Simulation summary

[HSE] WOSF (space group C2, #5): computed direct band gap = 1.55 eV
[r²SCAN] AlSrGeH (space group P3m1, #156): computed direct band gap = 1.58 eV
[HSE] Li2GeWO6 (space group R3): computed direct band gap = 4.38 eV
[r²SCAN] Pb4TlRb3O6 (space group R3, #146): computed direct band gap = 2.30 eV
[HSE] Rb2AgPdCl5 (space group P4/mmm): computed direct band gap = 2.59 eV, density = 3.48 g/cc, decomposition energy (negative if stable) = 26 meV per atom
[HSE] Rb2N3I (space group I4/mmm, #139): computed direct band gap = 5.71 eV
[HSE] NbAgS2 (space group R-3m, #166): computed direct band gap = 1.02 eV
[r²SCAN] Sn2InF5 (space group P-1, #2): computed direct band gap = 3.10 eV
[HSE] B1 CsBr: computed direct band gap = 5.57 eV [measured: CsBr (Pm-3m): band gap = 7.3 eV]
[HSE] NdTlS2 (space group R-3m, #166) (remark: 4f levels left out): computed direct band gap = 3.01 eV
[HSE06+D3] delafossite ScAgO2: computed direct band gap = 4.09 eV, density = 5.71 g/cc, decomposition energy (negative if stable) = -13 meV per atom
[r²SCAN] BaS (space group P63/mmc): computed direct band gap = 2.62 eV [measured: BaS (phase not stated): smallest direct gap = 3.94 eV (2 K, at X)]